DFT results

r2SCAN+rVV10 with HSE06 band edges gives P4/nmm WO3(001) on Pnma SrCO3(101) a valence band step from the substrate to the film of -1.12 eV and a conduction band step from the substrate to the film of -5.85 eV.
r2SCAN+rVV10 with HSE06 band edges predicts that hexagonal MoSe₂ (0001) deposited on trigonal GeO₂ (101̄0) has a valence band step from the substrate to the film of 3.92 eV.
r2SCAN+rVV10 with HSE06 band edges predicts that grossite CaAl₄O₇ (100) deposited on orthorhombic KCuO₂ (010) has a valence band step from the substrate to the film of -0.564 eV and a conduction band step from the substrate to the film of 2.37 eV.
r2SCAN+rVV10 with HSE06 band edges predicts that R-3m RbTmO2(0001) on Pm-3m BaSnO3(110) (remark: 4f levels left out) has a valence band step from the substrate to the film of 2.47 eV and a conduction band step from the substrate to the film of 5.00 eV.
r2SCAN+rVV10 with HSE06 band edges predicts that cubic SrO (100) deposited on orthorhombic GeS (001) has a valence band step from the substrate to the film of -0.250 eV and a conduction band step from the substrate to the film of 2.84 eV.
r2SCAN+rVV10 with HSE06 band edges gives cubic AgBr (110) deposited on trigonal SiO₂ (011̄1) a valence band step from the substrate to the film of 2.87 eV and a conduction band step from the substrate to the film of -3.05 eV.
r2SCAN+rVV10 with HSE06 band edges predicts that cubic CaF₂ (110) deposited on pyroxene-type BiGaO₃ (001) has a valence band step from the substrate to the film of -2.81 eV and a conduction band step from the substrate to the film of 3.74 eV.
r2SCAN+rVV10 with HSE06 band edges gives hexagonal WSe₂ (0001) deposited on α-Ge₃N₄ (101̄0) a valence band step from the substrate to the film of 0.262 eV and a conduction band step from the substrate to the film of -2.15 eV.
r2SCAN+rVV10 with HSE06 band edges predicts that cubic BaS (100) deposited on cubic CaS (100) has a valence band step from the substrate to the film of 0.0500 eV and a conduction band step from the substrate to the film of -0.280 eV.
r2SCAN+rVV10 with HSE06 band edges predicts that cubic NaF (100) deposited on cubic CaSe (100) has a valence band step from the substrate to the film of -4.90 eV and a conduction band step from the substrate to the film of 1.09 eV.
r2SCAN+rVV10 with HSE06 band edges predicts that trigonal SrZn₂As₂ (101̄1) deposited on orthorhombic SrN₆ (011) has a valence band step from the substrate to the film of 3.61 eV and a conduction band step from the substrate to the film of -0.214 eV.
r2SCAN+rVV10 with HSE06 band edges gives R-3m RbTmS2(0001) on Cmc21 Gd3GaO6(110) (remark: 4f levels left out) a valence band step from the substrate to the film of 2.76 eV and a conduction band step from the substrate to the film of 0.617 eV.
r2SCAN+rVV10 with HSE06 band edges predicts that orthorhombic InI (001) deposited on β-ZrMo₂O₈ (001) has a valence band step from the substrate to the film of 3.95 eV and a conduction band step from the substrate to the film of 1.04 eV.
r2SCAN+rVV10 with HSE06 band edges predicts that Ia-3 Lu2O3(100) on I-4 ZnGa2S4(100) has a valence band step from the substrate to the film of -1.08 eV and a conduction band step from the substrate to the film of 1.06 eV.
r2SCAN+rVV10 with HSE06 band edges predicts that P4/nmm WO3(001) on F-43m BN(110) has a valence band step from the substrate to the film of -1.93 eV and a conduction band step from the substrate to the film of -6.05 eV.
r2SCAN+rVV10 with HSE06 band edges gives Ia-3 Gd2O3(110) on Pna21 LiB3O5(100) (remark: 4f levels left out) a valence band step from the substrate to the film of 1.57 eV and a conduction band step from the substrate to the film of -1.46 eV.